DFT results

According to LAK on r2SCAN geometries, an O atom (bonded to 2 Ga and 1 Zn at 1.83 to 1.93 Å) in underdense amorphous InGaZnO4 of density 5.53 g/cm³ (defect-free, quenched sample 1) (remark: such values missed their lab check; a learned potential made the glass) has a NQCC C_Q for ¹⁷O of 5.13 MHz.